Task: estimate the r2SCAN result for Sr24Hf3SiO32 in Pm-3m.
Answer: net spin moment 0.0 Bohr magnetons per atom

Task: estimate the r2SCAN result for ThB6 in Pm-3m.
Answer: net spin moment 0.0 Bohr magnetons per atom

Q: What does r2SCAN give for MnAl3 in I4/mmm?
A: The net spin moment is 0.0 Bohr magnetons per atom.

Q: What does r2SCAN give for Ag2BeSnTe4 in I-4?
A: The net spin moment is 0.0 Bohr magnetons per atom.

Task: estimate the HSE06+D3 result for Hg3BeSe4 in I-42m.
Answer: net spin moment 0.0 Bohr magnetons per atom

Task: estimate the r2SCAN+rVV10 result for Co2Al3 in I4/mmm (remark: the magnetic order is undecided).
Answer: net spin moment 0.0 Bohr magnetons per atom

Q: What does r2SCAN give for Ti2W2C3 in C2/m?
A: The net spin moment is 0.0 Bohr magnetons per atom.

Q: What does r2SCAN+rVV10 give for Na2Zn3SnP4 in Cm?
A: The net spin moment is 0.0 Bohr magnetons per atom.

Q: What does r2SCAN give for YTiSbO6 in P-31c?
A: The net spin moment is 0.0 Bohr magnetons per atom.

Task: estimate the r2SCAN result for Ag2Cr2O7 in P-1.
Answer: net spin moment 0.0 Bohr magnetons per atom

Q: What does r2SCAN give for Ag8Cu8Hg8MnGe7S32 in I-4?
A: The net spin moment is 0.0 Bohr magnetons per atom.

Q: What does r2SCAN give for Ba3Yb4O9 in R3 (remark: the magnetic order is undecided)?
A: The net spin moment is 0.2 Bohr magnetons per atom.

Task: estimate the HSE06 result for LaCuOTe in P4/nmm.
Answer: net spin moment 0.0 Bohr magnetons per atom

Q: What does r2SCAN give for Hf4NiGa in P4/mcc (remark: the magnetic order is undecided)?
A: The net spin moment is 0.1 Bohr magnetons per atom.

Task: estimate the r2SCAN result for Sc11Ga20WO48 in P1.
Answer: net spin moment 0.0 Bohr magnetons per atom

Q: What does r2SCANh give for Ti3O(CO3)5 in P1?
A: The net spin moment is 0.0 Bohr magnetons per atom.

Q: What does r2SCAN give for Mn2Pd3Sn in C2/m (remark: the magnetic order is undecided)?
A: The net spin moment is 0.0 Bohr magnetons per atom.

Task: estimate the r2SCAN result for Gd2Ru3Al in R-3m.
Answer: net spin moment 2.0 Bohr magnetons per atom

Q: What does HSE06 give for YAlO3 in Pnma?
A: The net spin moment is 0.0 Bohr magnetons per atom.

Task: estimate the r2SCAN result for BaIn in Cmcm.
Answer: net spin moment 0.0 Bohr magnetons per atom

Q: What does r2SCAN give for TbAl2Si2 in P-3m1 (remark: 4f moments left out)?
A: The net spin moment is 0.0 Bohr magnetons per atom.

Q: What does HSEsol give for Sr7Cu8MgO16 in C2/m?
A: The net spin moment is 0.0 Bohr magnetons per atom.

Task: estimate the r2SCAN+rVV10 result for Cu2GaAlTe4 in I-42m.
Answer: net spin moment 0.0 Bohr magnetons per atom

Q: What does r2SCAN+rVV10 give for ThNbGe2 in Pnma?
A: The net spin moment is 0.0 Bohr magnetons per atom.